Simulation summary

At the G₀W₀@r²SCAN level, triclinic La7 O30 Ta3 W4 [P-1] shows a computed electronic energy gap Eg in the G0W0 approximation of 5.42 eV.
At the r2SCAN level, the (2 0 1) surface plane of cubic Cu1 Nb6 Pt1 [Pm-3] shows a work function of 4.10 eV.
At the HSE06, as a correction to r²SCAN+rVV10 level, the (0 1 0) surface plane of orthorhombic silicon monotelluride (SiTe) [Cmc21] shows a HSE06 ionization potential of 4.93 eV and a hybrid-functional (HSE06) electron affinity at the most stable facet of 3.97 eV.
At the r2SCAN level, tetragonal Ag2 Ca1 Li2 [P4/mmm] shows a total magnetic moment per atom of 0.00 μB/atom.
According to r2SCAN, cubic Mo1 Zn7 [Fm-3m] has a total magnetic moment per atom of 0.00 μB/atom.
At the r2SCAN level, monoclinic As1 Pd6 Sr2 [C2/m] shows a total magnetic moment per atom of 0.00 μB/atom.
According to r²SCAN+rVV10, the (1 0 0) surface plane of orthorhombic sulphur dioxide (SO2) [Aea2] has an ionisation energy of 7.98 eV.
At the r2SCAN level, cubic Fe2 Ga1 Ir1 [F-43m] shows a formation energy per atom of -0.26 eV per atom.
According to the study of adsorption in HSE06 (starting from r²SCAN's structures), the (0001) surface plane of α′-hafnium molybdate has a HSE06 adsorption energy of OH of 2.79 eV.
At the r²SCAN+rVV10, against HSE06's band edges level, nitrogen replacing oxygen in β-lead(II) oxide shows a peak emission energy Eem of the defect of 1.41 eV and a classical energy barrier to non-radiative capture at the defect of 1.16 eV.
According to r2SCAN, the (1 0 1) surface plane of orthorhombic Co11 Sm1 Ti1 [Imm2] (slab: large) has an adsorption energy E_ads of F at the r2SCAN level of -2.064 eV.
At the r²SCAN+U level, monoclinic Fe5 Li5 Ni2 O12 [C2] shows a ρ of 4.80 g/cm³ and an energy relative to competing phases of 23 meV atom⁻¹.
At the r2SCAN level, CaFe31 [Fm-3m] shows a formation energy per atom of 0.11 eV per atom.
At the r2SCAN level, tetragonal Nb4 O5 [P42/nmc] shows an elongation of the equilibrium crystal habit of 1.05, a flatness of the equilibrium crystal shape of 1, an average surface energy of the equilibrium crystal shape of 1.57 J/m2, a formation energy of a 5-nanometer particle of -2.253 eV per atom and a sphericity of the equilibrium crystal shape of 0.90.
According to r²SCAN+rVV10, hexagonal Cu1 Ge1 Sc1 [P-62m] has a γ (most stable face and termination) of 1.71 J/m2.
According to r2SCAN, monoclinic Ge1 Rb2 S3 [C2/m] has a total magnetic moment per atom of 0.00 μB/atom.
According to band alignment (HSE06, as a correction to r²SCAN+rVV10), the (11-20) surface plane of rhombohedral As1 Ga1 S1 Zn1 [R3m] (against: GaAs) has a HSE06 conduction band offset relative to GaAs of 0.37 eV, a HSE06 valence band offset (hole barrier) from GaAs of 0.22 eV and a minimum band offset relative to GaAs (HSE06) of 0.22 eV.
According to r2SCAN, tetragonal Gd1 O4 Pd2 [I41/a] has a volume of 12.1 Å³ per atom.
According to r2SCAN, Ti3Ni4Ga2 [R-3m] has a total magnetic moment per atom of 0.00 μB/atom.
According to r2SCAN, cadmium at an interstitial site in orthorhombic Gd2 O4 Sr1 [Pnma] has a change in cell volume induced by one extra cadmium atom of 25.3 Å^3 and a total magnetic moment of the cell with one extra Cd atom relative to the pristine cell of 0.00 Bohr magnetons.
At the r²SCAN+rVV10 level, the (201) surface of CuTeSe [P213] shows a work function of 5.12 eV.
According to r2SCAN, ZrVSi [P4/nmm] has an elongation of the equilibrium crystal habit of 1, a flatness of the equilibrium crystal shape of 1.064, an average surface energy of the equilibrium crystal shape of 2.30 J/m2, a formation energy of a 5-nanometer particle of -0.514 eV per atom and a sphericity of the equilibrium crystal shape of 0.95.
At the r2SCAN level, orthorhombic Ga1 Hf1 Rh1 [Pnma] shows a ρ of 11.65 g/cm³, an energy relative to competing phases of 34 meV atom⁻¹, a cohesive energy of 5.72 eV per atom and a density of states at the Fermi energy of 0.46 per eV per atom.
According to r2SCAN, the (0 0 1) surface plane of tetragonal Fe1 La1 Si1 [P4/nmm] has an Ead (intact NH3, r2SCAN) of -0.58 eV.